Y3BS6 (Cmc21) | r2SCAN meta-GGA | mh* (∥ c) 0.61 m_e | hole effective mass along the a axis 12 m_e | effective hole mass parallel to b 29 m_e
Na₃CrRh₂Se₆ (C2/m) | r2SCAN meta-GGA | hole mass 15° off the a-axis 1.4 m_e | effective hole mass parallel to b 2.9 m_e | hole eff. mass (15° from ab-plane normal) 4.3 m_e
beta-LiUO₂(AsO₄) (P1̄) | r2SCAN meta-GGA | hole mass 6° off the a-axis 8.3 m_e | effective hole mass at 6 degrees from the direction perpendicular to the a–c plane 12 m_e
LaPSe4 (P21/m) | r²SCAN+rVV10 | effective hole mass parallel to b 0.85 m_e | hole effective mass along a direction 15° from [101̄] 1.9 m_e | hole effective mass along a direction 19° from [101] 18 m_e